| Compound | Space group | System | Functional | ΔE_RPBE vs. competing-phase mixture [meV/atom] |
|---|---|---|---|---|
| NbHf4N5 | I4/m, tetragonal | compare: mixture | RPBE against the same mixture relaxed again | 38 |
| Fe2CuGe2 | Pmma | compare: mixture | RPBE against the same mixture relaxed again | -20 |
| Al2V5C3 | R-3m, rhombohedral | compare: mixture | RPBE against the same mixture relaxed again | 4 |
| InRu15B24 | P3m1, trigonal | compare: mixture | RPBE against the same mixture relaxed again | 109 |
| Cu2ScO4 | C2/c | compare: mixture | RPBE against the same mixture relaxed again | 62 |
| Sn5Se4 | P21/c | compare: mixture | RPBE against the same mixture relaxed again | 75 |
| Au5Li6Na | Immm, orthorhombic | compare: mixture | RPBE against the same mixture relaxed again | 14 |
| Gd3AlO6 | Cmc21 | compare: mixture | RPBE against the same mixture relaxed again | -7 |
| Zr2Ti2GaC3 | P63/mmc | compare: mixture | RPBE against the same mixture relaxed again | 34 |
| Ba2CoP2O8 | P21/c, monoclinic | compare: mixture | RPBE against the same mixture relaxed again | -14 |
| Sc8CN3 | R-3m, rhombohedral | compare: mixture | RPBE against the same mixture relaxed again | 8 |
| IrW15C16 | Fmm2, orthorhombic | compare: mixture | RPBE against the same mixture relaxed again | 73 |